When MoSCl (F-43m, cubic) is calculated with HSE06, the calculated direct gap Eg^dir is 1.86 eV.